DFT results

Cmcm BaPdS2(110)/P42/nmc zirconia(101) stack | r2SCAN+rVV10 | work per unit area to separate the interface into two free surfaces 0.649 J m-2 | smallest cross-interface atomic separation 2.63 Å | dipole-induced potential shift at the interface -1.21 eV
F-43m zinc sulfide (110)/R-3m KNdS2(0001) stack, coincidence cell 4 | r2SCAN+rVV10 | work per unit area to separate the interface into two free surfaces 0.158 J m-2 | smallest cross-interface atomic separation 3.29 Å | dipole-induced potential shift at the interface 0.831 eV
tungsten(110)–yttrium fluoride (010) interface | r2SCAN+rVV10 (remark: this method failed a lab check: a work of adhesion's change between two substrates) | reversible work per unit area to separate the interface into two free surfaces 0.640 J m-2 | adhesion energy Wad (capped at twice the metal's surface energy) 0.642 J m-2 | contact angle 147 deg
Cmcm strontium pyrotantalate (010)/I-42m copper zinc germanium selenide (101) stack | r2SCAN+rVV10 | work per unit area to separate the interface into two free surfaces 0.458 J m-2 | smallest cross-interface atomic separation 1.87 Å | dipole-induced potential shift at the interface -0.891 eV
I4/mmm Ba4Sb2O(001)/Pbca hafnium oxide (010) stack | r2SCAN+rVV10 | work per unit area to separate the interface into two free surfaces 1.02 J m-2 | smallest cross-interface atomic separation 2.52 Å | dipole-induced potential shift at the interface -0.796 eV
R3m ZrCl2(0001) on Immm Sr2PdO3(001) | r2SCAN+rVV10 | work per unit area to separate the interface into two free surfaces 0.321 J m-2 | smallest cross-interface atomic separation 3.17 Å | dipole-induced potential shift at the interface 0.276 eV
P6/mmm tantalum diboride (10-12)/Fm-3m platinum(100) stack | r2SCAN+rVV10 | work per unit area to separate the interface into two free surfaces 5.28 J m-2 | smallest cross-interface atomic separation 2.11 Å | ΔΦ (TaB2 relative to Pt) -1.74 eV
P63/mmc zirconium(0001)/Im-3m sodium(110) stack, coincidence cell 3 | r2SCAN+rVV10 | work per unit area to separate the interface into two free surfaces 1.24 J m-2 | smallest cross-interface atomic separation 3.22 Å | ΔΦ (Zr relative to Na) 1.45 eV
Pnma FeB(210) on P-6m2 WC(10-10) | r2SCAN+rVV10 | work per unit area to separate the interface into two free surfaces 4.18 J m-2 | smallest cross-interface atomic separation 1.59 Å | ΔΦ (FeB relative to WC) -0.403 eV
P-6m2 indium monoselenide (0001)/P-3m1 zirconium disulfide (0001) stack | r2SCAN+rVV10 | work per unit area to separate the interface into two free surfaces 0.220 J m-2 | smallest cross-interface atomic separation 3.40 Å | dipole-induced potential shift at the interface -0.0912 eV
P3121 tellurium(10-10)/R3m IGZO(11-20) stack | r2SCAN+rVV10 | work per unit area to separate the interface into two free surfaces 0.451 J m-2 | smallest cross-interface atomic separation 2.30 Å | dipole-induced potential shift at the interface -0.414 eV
Fd-3m magnesium orthogermanate (111)/R-3 La4Ti3O12(0001) stack | r2SCAN+rVV10 | work per unit area to separate the interface into two free surfaces 2.87 J m-2 | smallest cross-interface atomic separation 2.03 Å | dipole-induced potential shift at the interface -0.500 eV